Simulation summary

When the reaction Zn-O-H* + GaMe3 → Zn-O-GaMe2* + CH4 (next cycle's ligand exchange; following O-H* + ZnMe2 → O-ZnMe* + CH4 and then O-ZnMe* + H2O → O-Zn(OH)* + CH4; the grafted Zn is bonded to one O and one OH of the surface) on α-cristobalite SiO2(101) slab with 4.9 single Si–OH groups per square nanometer of surface (1.63 nm² cell) is calculated with transition-state theory on HSE06-D3(BJ)//r2SCAN+rVV10 (remark: r2SCAN+rVV10 missed its lab check on barriers; a higher saddle may lie on the way; a lower path may exist), the log10 of the reaction rate per free site (s⁻¹) from the gas phase at 1 Torr and 200 °C is -0.3, the log10 of the reaction rate per free site (s⁻¹) from the gas phase at 1 Torr and 300 °C is -0.2, the log10 of the reaction rate per free site (s⁻¹) from the gas phase at 1 Torr and 400 °C is -0.1, the lg(k/s⁻¹) for passage over the barrier from the adsorbed state at 100 °C is -2.1, the lg(k/s⁻¹) for passage over the barrier from the adsorbed state at 200 °C is 0.9 and the lg(k/s⁻¹) for passage over the barrier from the adsorbed state at 300 °C is 2.9.